Calculated properties

r2SCAN run on CaAl2Si2 (P63/mmc) finished: a-axis lattice constant = 4.140 angstrom, unit-cell edge length c = 14.25 angstrom
PBEsol run on NpSbSe (P4/nmm, tetragonal) finished: a-axis lattice constant = 4.105 angstrom, unit-cell edge length c = 8.439 angstrom